When tetragonal CaAgBiF6 (#102) is calculated with DFT-r2SCAN, the mass density is 5.03 g/cm3.
When monoclinic BaAgN (#12) is calculated with r²SCAN+rVV10, the mass density is 6.16 g/cm3.